Within DFT (PBEsol), LaCo3B4O12 (R32) (+1% biaxial strain in the (0001) plane) is found to have an out-of-plane strain normal to (0001) of -1.154 %.

CoAu2Ag (Pmm2) was studied in DFT (PBE), where its average volume per atom equals 16.4 Å³ per atom.

Within DFT (PBE), RuV2NbO8 (Cm) (uniaxial ε_[001] = +2.25%, ε⊥ = 0) is found to have an electronic density of states near the Fermi level (within about 0.4 eV) of 0.326 states/eV per atom, a spin polarization near the Fermi level of 51.94 % and a max. atomic spin moment ms of 0.846 Bohr magnetons.

Ga6BAs3Sb4 (R3m) was studied in PBE+D3(BJ), where its E_f equals -0.05 eV per atom.

Ti2SiGeO8 (Immm) (+1.5% biaxial strain in the (001) plane) was studied in DFT (r2SCAN), where its maximum first-shell Ge–neighbour separation r_max equals 1.923 Å and its out-of-plane strain normal to (001) equals -0.338 %.

TaReSi (Ima2) (under biaxial strain of +1% in the (100) plane) was studied in DFT (PBEsol), where its electronic density of states near the Fermi level (within about 0.4 eV) equals 0.483 states/eV per atom, its elastic strain energy equals 3.042 meV atom⁻¹ and its ⟨σ∥⟩ (tension positive) equals 3.147 GPa.

Within PBE+D3(BJ), Sr4Bi2O (I4/mmm) is found to have a calculated direct band gap of 0.951 eV.

SiGeAs2O (P2_1) was studied in DFT (PBEsol), where its E_f equals -0.54 eV per atom.

α-Ti (P63/mmc) (+1.5% uniaxial strain along [1-100], other dimensions held) was studied in PET-OMAD-S (machine-learned potential), where its lowest optical-branch frequency at the BZ center (negative for an imaginary mode) equals 82.58 cm-1.

Mg2TiHfO6 (R3) was studied in DFT (LDA), where its average volume per atom equals 10.5 Å³ per atom.

Ca2LaRuO6 (R-3) was studied in DFT (r2SCAN) (remark: not the ground state), where its E_f equals -2.62 eV per atom.

YAlO3 (R-3) was studied in MACE-MPA-0+D3(BJ) (machine-learned potential) (remark: without LO-TO splitting), where its top zone-centre optical mode equals 676 cm-1.